First-principles data

[r2SCAN+rVV10] non-crystalline Se31Ge28As26Sb15 (remark: a learned potential made the glass): electronic dielectric constant = 15.0, relative permittivity ε_r (static) = 23.2
[r2SCAN+rVV10] amorphous Si66Zr19La15 oxynitride with 31% N (remark: a learned potential made the glass): electronic dielectric constant = 3.61, relative permittivity ε_r (static) = 11.3
[r2SCAN+rVV10] non-crystalline Se54Sb26Ge20 (remark: a learned potential made the glass): electronic dielectric constant = 10.8, relative permittivity ε_r (static) = 25.4
[r2SCAN+rVV10] amorphous Si91Ti9 oxide (remark: a learned potential made the glass): electronic dielectric constant = 2.32, relative permittivity ε_r (static) = 4.33
[r2SCAN+rVV10] amorphous Zn58Sn30Ga12 oxide (remark: a learned potential made the glass): electronic dielectric constant = 4.14, relative permittivity ε_r (static) = 14.1
[r2SCAN+rVV10] non-crystalline SnO2–Al2O3–In2O3 (65.8 mol% SnO2, 26.8 mol% Al2O3, 7.4 mol% In2O3) (remark: a learned potential made the glass): electronic dielectric constant = 3.79, relative permittivity ε_r (static) = 13.0
[r2SCAN+rVV10] non-crystalline Se67Sb18Ge15 (remark: a learned potential made the glass): electronic dielectric constant = 8.04, relative permittivity ε_r (static) = 14.8
[r2SCAN+rVV10] non-crystalline As31Se31Ge26Ga12 (remark: a learned potential made the glass): electronic dielectric constant = 11.0, relative permittivity ε_r (static) = 15.3
[r2SCAN+rVV10] non-crystalline MgO–Al2O3–SiO2 (43.1 mol% MgO, 19.8 mol% Al2O3, 37.1 mol% SiO2) (remark: a learned potential made the glass): electronic dielectric constant = 2.65, relative permittivity ε_r (static) = 7.73
[r2SCAN+rVV10] amorphous Si69Zr18Al13 oxynitride with 58% N (remark: a learned potential made the glass): electronic dielectric constant = 3.88, relative permittivity ε_r (static) = 9.78
[r2SCAN+rVV10] non-crystalline Hf0.46Zr0.36Al0.18O1.56N0.23 (remark: a learned potential made the glass): electronic dielectric constant = 4.69, relative permittivity ε_r (static) = 21.3
[r2SCAN+rVV10] non-crystalline Si0.54B0.21Al0.16Y0.09O0.76N0.67 (remark: a learned potential made the glass): electronic dielectric constant = 3.26, relative permittivity ε_r (static) = 7.99